Computed values

1. Ba3Sc4O9 (R-3m, #166): DD-r2SCANH with spin-orbit coupling calculated band gap 5.85 eV
2. Pd3PtS4 (P42/m): r²SCAN bulk modulus 133 GPa